Simulation summary

Q: What does r²SCAN+D3(BJ)-ATM give for V_O⁰ in ThOS (thorium oxysulfide) (space group P4/nmm) (24-atom cell, from the pure elements)?
A: The formation energy E_f is 6.41 eV.